{"formula": "rutile TiO2", "sg": "P42/mnm", "case": "Tc on Ti's site, charge -1, spin 1, about D2h symmetry, nucleus: O with 2 Ti at 1.87 to 1.94 Å and 1 Tc at 2.05 Å, 2.05 Å from the atom with the most spin, mean of 4 alike", "xc": "r2SCAN on HSE06 geometries", "¹⁷O quadrupole coupling constant [MHz]": -2.57, "spin density integrated over the atom's Voronoi cell [electrons]": 0.042}
{"formula": "alpha-aluminum oxide", "case": "pair made of a C substitutional on Al and a F substitutional on O (C_{Al}–F_{O}), charge +3, spin 1/2, about C1 symmetry, nucleus: O with 4 Al at 1.87 to 2.06 Å, 2.43 Å from the atom with the most spin", "xc": "DD-PBE0 on HSE06 geometries", "remark": "the sign means little, as η is near 1", "¹⁷O quadrupole coupling constant [MHz]": 0.95}
{"formula": "monoclinic zirconium dioxide", "sg": "P2₁/c", "case": "pair made of a Mg substitutional on Zr and a Ta substitutional on Zr (Mg_{Zr}–Ta_{Zr}), charge 0, spin 1/2, about C1 symmetry, nucleus: O with 1 Mg at 2.18 Å and 2 Zr at 2.20 to 2.26 Å, with the most spin", "xc": "r2SCAN on HSE06 geometries", "remark": "this charge is never the stable one", "¹⁷O quadrupole coupling constant [MHz]": -13.7, "spin density integrated over the atom's Voronoi cell [electrons]": 0.797}
{"formula": "B1 magnesia", "case": "pair made of an Al substitutional on Mg and a Sc substitutional on Mg (Al_{Mg}–Sc_{Mg}), charge +1, spin 1/2, about C2v symmetry, nucleus: O with 6 Mg at 2.07 to 2.11 Å, 4.73 Å from the atom with the most spin, mean of 2 alike", "xc": "r2SCAN on HSE06 geometries", "¹⁷O quadrupole coupling constant [MHz]": 0.24, "spin density integrated over the atom's Voronoi cell [electrons]": 0.003}
{"formula": "α-quartz SiO2", "sg": "P3221", "case": "Re on Si's site, charge +2, spin 1/2, about C2 symmetry, nucleus: O with 1 Si at 1.72 Å and 1 Re at 1.77 Å, 1.77 Å from the atom with the most spin, mean of 2 alike", "xc": "r2SCAN on HSE06 geometries", "¹⁷O quadrupole coupling constant [MHz]": -3.99, "spin density integrated over the atom's Voronoi cell [electrons]": 0.070}
{"formula": "monoclinic gallium(III) oxide", "case": "pair made of a Li substitutional on Ga and a Ti substitutional on Ga (Li_{Ga}–Ti_{Ga}), charge +1, spin 1, on the Ga site with 4 O at a mean 1.84 Å and the Ga site with 6 O at a mean 2.00 Å, about C1 symmetry, nucleus: O with 2 Ga at 1.89 to 2.01 Å and 1 Li at 1.95 Å, 3.06 Å from the atom with the most spin", "xc": "r2SCAN on HSE06 geometries", "¹⁷O quadrupole coupling constant [MHz]": -10.3, "spin density integrated over the atom's Voronoi cell [electrons]": 0.727}
{"formula": "polar orthorhombic hafnia", "sg": "Pca2₁", "case": "pair made of an Al substitutional on Hf and a N substitutional on O (Al_{Hf}–N_{O}), charge -1, spin 1/2, on the O site with 3 Hf at a mean 2.10 Å, about C1 symmetry, nucleus: O with 1 Al at 1.99 Å and 2 Hf at 2.01 to 2.12 Å, 2.63 Å from the atom with the most spin", "xc": "DD-PBE0 on HSE06 geometries", "remark": "the electron may be partly the host's own; the sign means little, as η is near 1", "¹⁷O quadrupole coupling constant [MHz]": 1.65}
{"formula": "zincite (zinc(II) oxide)", "case": "pair made of a Cu substitutional on Zn and a Na substitutional on Zn (Cu_{Zn}–Na_{Zn}), charge -1, spin 1/2, about Cs symmetry, nucleus: O with 1 Cu at 1.86 Å, 2 Zn at 1.92 Å and 1 Na at 2.22 Å, 1.86 Å from the atom with the most spin", "xc": "r2SCAN on HSE06 geometries", "¹⁷O quadrupole coupling constant [MHz]": 4.10, "spin density integrated over the atom's Voronoi cell [electrons]": 0.141}